First-principles data

At the transition-state theory on r2SCAN+rVV10 level, the reaction HfCl4 → HfCl3* + Cl* on F-terminated amorphous HfO<sub>2</sub> (6.7 F nm⁻²) (1.19 nm² periodic slab, gas held at 10 Pa) (remark: this method missed its lab check on sticking probabilities; a lower path may exist; an unconfirmed saddle; one patch of a glass that a learned potential made; the saddle may be that of another motion; the slab has a lower form; with estimated vibrations) shows a log10 of the reverse rate constant in s⁻¹ (250 °C) of 7.5.